| Formula | System | Theory | Remark | ΔEB(Al 2p3/2) relative to the substrate line [eV] |
|---|---|---|---|---|
| Al2O3 (amorphous, bare surface) | surface Al atom (bonded to 3 O, and to Cl of the adsorbate; 0.2 Å below the adsorbate-free surface's top heavy atom) beside intact adsorbed ZrCl4, adsorbed at an areal density of 0.90/nm² | PBEsol ΔSCF on r2SCAN+rVV10 geometries | its lab check passed, but had no case like this; one small patch, and a learned potential made the glass; at best metastable, as a reacted form is lower | 0.06 |
| clean AlN(10-10) surface | surface Al atom (bonded to 3 N, and to O of the adsorbate; level with the adsorbate-free surface's top heavy atom; Al-N 1.83 to 1.94 Å, Al-adsorbate O 1.90 Å) beside intact adsorbed CoCp(CO)2, adsorbed at an areal density of 1.08/nm² | HSE06 ΔSCF on r2SCAN+rVV10 geometries | its lab check passed, but had no case like this | 1.40 |